At the DFT (r2SCAN) level, orthorhombic GaNb3O9 (Pmma) shows a computed band-gap energy of 2.75 eV.
According to hybrid DFT (HSE06), tetragonal PbZrO4 (P-42_1m) has a computed band-gap energy of 2.51 eV.